tetragonal RuNb14Ta (P4/mmm, tetragonal) was studied in r2SCAN, where its intraband plasma frequency equals 6.88 eV, its v_F,rms equals 5.16 ×10⁵ m/s, its product of electrical resistivity ρ and carrier mean free path λ equals 6.04 ×10⁻¹⁶ Ω m², its plasma frequency along the direction where it is lowest equals 6.82 eV, its maximum plasma frequency equals 6.90 eV and its best-axis ρλ equals 6.00 ×10⁻¹⁶ Ω m².